Calculated properties

ZrHfO₄ (#7), Au_Hf defect, polar orthorhombic phase, Hf and Zr in alternate (001) planes, charge -2, spin 1/2, about C1 symmetry, nucleus: O with 2 Zr at 2.10 to 2.30 Å and 2 Hf at 2.15 to 2.23 Å, 4.46 Å from the atom with the most spin | r2SCAN on HSE06 geometries (remark: in a test radical the isotropic part was over 25% off the all-electron value) | ¹⁷O isotropic hyperfine coupling constant: -4.59 MHz | anisotropic ¹⁷O hyperfine coupling constant b (A∥ = a + 2b): -1.69 MHz
low quartz (SiO₂), Bi_Si defect, charge 0, spin 1/2, about C1 symmetry, nucleus: O with 1 Si at 1.62 Å and 1 Bi at 2.07 Å, 3.94 Å from the atom with the most spin | r2SCAN on HSE06 geometries (remark: in a test radical the isotropic part was over 25% off the all-electron value) | ¹⁷O isotropic hyperfine coupling constant: -94.7 MHz | anisotropic ¹⁷O hyperfine coupling constant b (A∥ = a + 2b): -42.1 MHz